Computed values

| compound | space group | method | result |
|---|---|---|---|
| Hf3NiIr2ZnAl2 | Amm2 | DFT-r2SCAN | mean Bader charge (Hf) 1.69 e; mean Bader charge (Ni) -2.37 e; mean Bader charge (Ir) -2.72 e; mean Bader charge (Zn) -0.19 e; mean Bader charge (Al) 1.47 e |
| NbGaSb | P4/nmm | DFT-r2SCAN | energy of formation -0.31 eV per atom |
| Sc2PO | R-3m | DFT-r2SCAN | interband ε2 (0.5 eV) 6.8; interband ε2 (0.75 eV) 17; interband ε2 (1 eV) 11; interband ε2 (1.25 eV) 5.1; interband ε2 (1.5 eV) 6.1; interband ε2 (2 eV) 7.6 |
| Na3Sc2V3O12 | Ia-3d | DFT-r2SCAN | electron density of states mass 3.7 m_e; effective density of conduction states at 300 K 1.8e+20 per cm³; distance to the next conduction band 0.00 eV; hole mass 4.1 m_e; hole density of states mass 4.9 m_e; effective density of valence states at 300 K 2.7e+20 per cm³ |
| C9H11N3O2 | Cc | r2SCAN+rVV10 | energy of formation -0.09 eV per atom |
| BaSnSb | P4/nmm | r2SCAN+rVV10 | reflectance (450 nm) 30 %; reflectance (550 nm) 33 %; reflectance (633 nm) 41 %; reflectance (650 nm) 43 % |
| C12H18NiO4 | P-1 | r2SCAN+rVV10 | theoretical least direct gap 1.96 eV |
| Rh3Si2 | P-3m1 | DFT-r2SCAN | volume 13.8 Å³ per atom |